With r2SCAN, we obtain for intermetallic Pd5Au2 (C2/c) a ⟨q_Bader⟩(Pd) of 0.05 e and a ⟨q_Bader⟩(Au) of -0.12 e.

With r2SCAN, we obtain for Pd9Sn2Te (palladium tin telluride) (P4/mmm) a mean atomic volume of 16 Å³/atom.

Calculations on Na2Ag2ThS4 (sodium silver thorium sulfide) (C2/m) with HSE06 yield a calculated E_g (direct) of 2.57 eV, a calculated band gap including spin-orbit coupling of 2.56 eV and a calculated minimum direct band gap with spin-orbit coupling of 2.56 eV.

Calculations on CoRuSi (cobalt ruthenium silicide) (P4/nmm) with r2SCAN yield a d(log moment)/d(log volume) of 2.45 and a modulus of hydrostatic compression of 226 GPa.

With r2SCAN+U shifted to the HSE06 gap, we obtain for Li2PbUCl8 (P-1) a refractive index at 589 nm in a direction 35° from the b axis of 1.73, a real part of the refractive index at 589 nm with the electric field 42° off the a axis of 1.81 and a n(589 nm) at 28° from c of 1.81.

With r2SCAN, we obtain for intermetallic Y6Ag5Al (Cmmm) an ε_1 at 633 nm of -2.9 and an imaginary part of the dielectric function at 633 nm of 10.

Calculations on intermetallic ScHfFe2 (P4/mmm) with r2SCAN yield a R at λ = 450 nm of 47 %, a R at λ = 550 nm of 52 %, a R at λ = 633 nm of 58 % and a R at λ = 650 nm of 59 %.

Calculations on LaCoNiSi2 (I-4m2) with r2SCAN yield a zz component of the La electric-field-gradient tensor in its principal axis system of -2.96 ×10²¹ V/m², an EFG asymmetry (La) of 0.00, an absolute value of eQV_zz/h at the lanthanum nucleus of 14.8 MHz, a highest NQR transition frequency for La of 3.16 MHz, a zz component of the Co electric-field-gradient tensor in its principal axis system of -3.50 ×10²¹ V/m² and an EFG asymmetry (Co) of 0.00.

Calculations on intermetallic Ru2ZrGa (P4/mmm) with r2SCAN yield a R at λ = 450 nm of 48 %, a R at λ = 550 nm of 47 %, a R at λ = 633 nm of 41 % and a R at λ = 650 nm of 40 %.

With r2SCAN+U, we obtain for Cu3O2(SO4) (P21) an average Bader volume of Cu of 10.5 Å^3, an average Bader volume of S of 3.4 Å^3 and an average Bader volume of O of 12.7 Å^3.

Calculations on intermetallic Ca2Ga3 (Fdd2) with r2SCAN yield an occupation n_4s per Ga atom of 1.3, a centre of gravity of the occupied Ga 4s states with respect to the Fermi energy of -5.95 eV, an occupation n_4p per Ga atom of 2.6 and a centre of gravity of the occupied Ga 4p states with respect to the Fermi energy of -2.32 eV.

With r2SCAN, we obtain for intermetallic Ti2TaZn (P4/mmm) a R at λ = 450 nm of 51 %, a R at λ = 550 nm of 52 %, a R at λ = 633 nm of 53 % and a R at λ = 650 nm of 53 %.